Computed values

3C-silicon carbide (space group F-43m), Mg interstitial migration, charge state +2 | DFT-r2SCAN | 3D migration barrier 2.61 eV